DFT results

At the PBEsol level, yuanjiangite (AuSn) (uniaxially strained by -1% along [11-20]) shows an electronic DOS in a window of about ±0.2 eV centered on the Fermi energy of 0.321 states/eV per atom, an average Fermi velocity of 11.41 10⁵ m/s, a ΔE vs. the undeformed cell of 0.037 meV atom⁻¹ and a uniaxial stress σ (positive in tension) of -0.207 GPa.

At the r²SCAN level, a sheet of VWSe4 shows an electronic DOS in a window of about ±0.2 eV centered on the Fermi energy of 0.331 states/eV per atom, a near-E_F spin polarization of -29.48 % and a highest spin magnetic moment among all atomic sites of 0.955 Bohr magnetons.

At the PBE level, hexagonal TaInSe2 [No. 187] shows an electronic DOS in a window of about ±0.2 eV centered on the Fermi energy of 0.387 states/eV per atom and an average Fermi velocity of 4.485 10⁵ m/s.

At the PBEsol level, hexagonal close-packed Ni (-2.4% biaxial strain parallel to (11-20)) shows an electronic DOS in a window of about ±0.2 eV centered on the Fermi energy of 1.964 states/eV per atom, an average Fermi velocity of 2.103 10⁵ m/s, a near-E_F spin polarization of -82.69 %, a highest spin magnetic moment among all atomic sites of 0.618 Bohr magnetons, a ΔE vs. the undeformed cell of 13.94 meV atom⁻¹ and an average in-plane normal stress (+ tensile, − compressive) of -8.331 GPa. In the lab, unstrained Ni (fcc, Fm-3m) shows an ordered moment of 0.6 μB (for Ni, 0 K, neutron diffraction).